Calculated properties

silver germanide (Ag₇Ge) (space group Fm3̄m), (001) in-plane biaxial strain of +0.5% by DFT (PBEsol) → volume 17 Å³/atom
Ca6Cd2N (space group Fm-3m) by DFT (PBEsol) → volume 28 Å³/atom
HfFeAl₅ intermetallic (space group P4/mmm), (110) in-plane biaxial strain of -2.4% by DFT (PBEsol) → volume 15 Å³/atom
ZrSnPtS6 (space group P3m1) by r²SCAN+rVV10 → volume 21 Å³/atom